Computed values

Q: What does r²SCAN give for TlBa2NpF8 (space group I-4m2)?
A: The energy above the convex hull is 28 meV atom⁻¹, the cohesive energy is 5.25 eV per atom, the volumetric mass density is 6.35 g/cc and the formation energy per atom including spin-orbit coupling is -3.745 eV per atom.